formula; symmetry; method; surface energy [J/m²]
TmAlSi(001) slab; Cmcm; r2SCAN; 1.34